{"formula": "Al7MgRu4", "sg": "C2", "xc": "r²SCAN", "mean formation energy of a set of vacancies [eV]": 2.09}
{"formula": "NbNi2", "sg": "Immm", "xc": "r²SCAN", "mean formation energy of a set of vacancies [eV]": 1.87}
{"formula": "GaGe4Nb5Rh5", "sg": "I-4", "xc": "r²SCAN", "mean formation energy of a set of vacancies [eV]": 2.28}
{"formula": "Sb2ZnZr5", "sg": "Pnma", "xc": "r2SCAN+rVV10", "mean formation energy of a set of vacancies [eV]": 1.96}
{"formula": "GeMn3Sc2", "sg": "Ama2", "xc": "r²SCAN", "mean formation energy of a set of vacancies [eV]": 1.91}
{"formula": "Co2FeMn", "sg": "P4/mmm", "xc": "r²SCAN", "mean formation energy of a set of vacancies [eV]": 2.30}
{"formula": "Al9Mg2Nb4Sc3Zr2", "sg": "R3m", "xc": "r²SCAN", "mean formation energy of a set of vacancies [eV]": 2.06}
{"formula": "Al6CaY2", "sg": "I41/amd", "xc": "r²SCAN", "mean formation energy of a set of vacancies [eV]": 1.50}
{"formula": "SbScY", "sg": "P4/nmm", "xc": "r2SCAN+rVV10", "mean formation energy of a set of vacancies [eV]": 1.92}
{"formula": "Co4Fe3Zn", "sg": "I41/amd", "xc": "r²SCAN", "mean formation energy of a set of vacancies [eV]": 1.74}
{"formula": "Sc2OsSi2", "sg": "C2/m", "xc": "r²SCAN", "mean formation energy of a set of vacancies [eV]": 2.37}
{"formula": "ScNb2Tc2", "sg": "I4/mmm", "xc": "r²SCAN", "mean formation energy of a set of vacancies [eV]": 2.43}
{"formula": "Ni2Ta3W", "sg": "Fmm2", "xc": "r²SCAN", "mean formation energy of a set of vacancies [eV]": 2.89}
{"formula": "Al3ReTa2", "sg": "P63/mmc", "xc": "r²SCAN", "mean formation energy of a set of vacancies [eV]": 2.38}
{"formula": "Ca5Mg4Si4", "sg": "I4/m", "xc": "r²SCAN", "mean formation energy of a set of vacancies [eV]": 1.23}
{"formula": "CoFe3Mn3RuZr4", "sg": "P3m1", "xc": "r²SCAN", "mean formation energy of a set of vacancies [eV]": 2.57}
{"formula": "Sb3Ti5Zn", "sg": "P63/mcm", "xc": "r2SCAN+rVV10", "mean formation energy of a set of vacancies [eV]": 1.24}
{"formula": "Ir4Si4Zr3", "sg": "Immm", "xc": "r²SCAN", "mean formation energy of a set of vacancies [eV]": 1.94}
{"formula": "B2 CoHf", "xc": "r²SCAN", "mean formation energy of a set of vacancies [eV]": 2.25}
{"formula": "AlSb2Zn2Zr15", "sg": "R-3m", "xc": "r2SCAN+rVV10", "mean formation energy of a set of vacancies [eV]": 1.72}
{"formula": "Fe3Co4Al", "sg": "Im-3m", "xc": "r²SCAN", "mean formation energy of a set of vacancies [eV]": 2.03}
{"formula": "CuSiY2", "sg": "Amm2", "xc": "r2SCAN+rVV10", "mean formation energy of a set of vacancies [eV]": 1.98}
{"formula": "Al3CuHfSc", "sg": "R-3m", "xc": "r²SCAN", "mean formation energy of a set of vacancies [eV]": 1.94}
{"formula": "Al2FeOs2Ti", "sg": "Cmmm", "xc": "r²SCAN", "mean formation energy of a set of vacancies [eV]": 1.58}